Simulation summary

crystal	case	method	remark	result
α-cristobalite SiO₂(101) surface with 4.9 single silanols/nm²	etch step (*O)3Si(OCH3) + H2O(g) → (*O)2Si(OCH3)(OH) + *OH (H2O breaking the Si-O back bond), simulation box with 1.63 nm² in-plane area	transition-state theory on HSE06-D3(BJ)//r2SCAN+rVV10	r2SCAN+rVV10 missed its lab check on barriers	common logarithm of the rate in s⁻¹ per empty site for crossing the barrier from the gas at 1 Torr and 25 °C -18.5; common logarithm of the rate in s⁻¹ per empty site for crossing the barrier from the gas at 1 Torr and 250 °C -9.8; common logarithm of the rate in s⁻¹ per empty site for crossing the barrier from the gas at 1 Torr and 600 °C -5.1; log10(k/s⁻¹) for barrier crossing from the adsorbed state at 25 °C -18.1; log10(k/s⁻¹) for barrier crossing from the adsorbed state at 250 °C -5.1; log10(k/s⁻¹) for barrier crossing from the adsorbed state at 600 °C 1.9
otherwise hydrogen-terminated Si(001) 2x1 surface	reaction SiH3Cl(g) → SiH3* + Cl* (dissociative adsorption) at neighbouring atoms of two dimers in one row (bare Si and bare Si), slab model with a 2.36 nm² lateral cell	transition-state theory on HSE06-D3(BJ)//r2SCAN+rVV10	r2SCAN+rVV10 missed its lab check on barriers	lg(r/s⁻¹) per free surface site, gas → TS, 1 Torr, 400 °C 3.7; lg(r/s⁻¹) per free surface site, gas → TS, 1 Torr, 600 °C 3.4; lg(r/s⁻¹) per free surface site, gas → TS, 1 Torr, 800 °C 3.2; lg(r/s⁻¹) per free surface site, gas → TS, 1 Torr, 1000 °C 3.1; log10(k/s⁻¹) from the adsorbed state at 400 °C 10.6; log10(k/s⁻¹) from the adsorbed state at 600 °C 10.8
clean Si(001) 2×1	reaction NH3(g) → NH2* + H* (dissociative adsorption) at the two atoms of one dimer (bare Ge and bare Ge), slab model with a 2.36 nm² lateral cell	transition-state theory on HSE06-D3(BJ)//r2SCAN+rVV10	r2SCAN+rVV10 missed its lab check on barriers	lg(r/s⁻¹) per free surface site, gas → TS, 1 Torr, 600 °C 1.3; lg(r/s⁻¹) per free surface site, gas → TS, 1 Torr, 800 °C 1.5; lg(r/s⁻¹) per free surface site, gas → TS, 1 Torr, 1000 °C 1.7